First-principles data

Compound & Space group & System & Theory & Result \\
\hline
beta-NaFeO2-type MgN$_2$Si & - & - & r²SCAN+rVV10 & formation energy -1.42 eV per atom \\
Ti3TaIn2 & P4/mmm & - & DFT-r2SCAN & formation energy -0.19 eV per atom \\
SbTe$_5$ & R$\bar{3}$m & element: Te & DFT-r2SCAN & average Te 3d5/2 screening shift -0.07 eV \\
FeMo$_2$O$_4$ & I4$_1$/amd & - & r²SCAN+U & formation energy -1.80 eV per atom \\
HfIn$_3$O$_6$ & R$\bar{3}$ & - & DFT-r2SCAN & minimum plasma energy over polarizations 2.24 eV; median-to-maximum ratio of the plasma frequencies along the three principal axes 0.98; solar absorptance of a flat surface 73 %; T$_{vis}$ (daylight, 10 nm thick film) 90 %; plasmonic quality factor −ε$_1$/ε$_2$ at 633 nm 0.00; reflectivity at 633 nm 5 % \\
Ta2Zn3Al14Ge & P4/nmm & - & DFT-r2SCAN & bulk elastic modulus 102 GPa \\
Al$_4$CN$_2$O & I$\bar{4}$2m & - & DFT-r2SCAN & lattice contribution to the thermal conductivity at 300 K, maximized over direction (Boltzmann equation, r2SCAN functional) 88.99 W/(m·K) \\
Ga$_2$Y & P6/mmm & spin-orbit: if heavy & DFT-r2SCAN & intrinsic (phonon-limited) resistivity along the easy transport direction at 300 K 23.11 micro-ohm cm; ratio of the resistivity along the least conductive direction to that along the most conductive 2.00; phonon-limited resistivity at 77 K from the Ziman formula (r2SCAN, including any spin-orbit correction) 5.55 micro-ohm cm; r2SCAN phonon-limited temperature coefficient of resistivity α at 300 K with any correction for spin-orbit coupling 0.348 % per K; τ$_{Drude}$ (300 K, r2SCAN, SOC-corrected where applicable) 7.7 fs; unscreened plasma frequency (r2SCAN, spin-orbit corrected where applicable) 4.78 eV \\
Bi$_3$La$_4$O$_4$Sr$_2$Te & P4/mmm & - & r²SCAN, for the best-conducting or the mean polarisation & first plasmon energy E$_p$ (best-conducting or mean polarisation) 1.97 eV \\
MnReV$_2$ & Fm$\bar{3}$m & - & r²SCAN, with independent particles & film extinction coefficient at 365 nm 3.64; 365 nm refractive index (RI) of the film 3.89 \\
LiPRu & P4/nmm & - & anisotropic Eliashberg theory in r²SCAN & superconducting transition temperature from anisotropic Eliashberg theory with the r2SCAN functional 0.0 K \\
V3Ru5CuGe & R3m & - & DFT-r2SCAN & magnetic moment 0.00 Bohr magnetons per atom \\